Compound; Symmetry; Theory; Bulk modulus K [GPa]
Pd₄ThCsSi₂P₂; P4/mmm, No. 123; r2SCAN; 54
TmZrGa4; I-4m2; r2SCAN; 89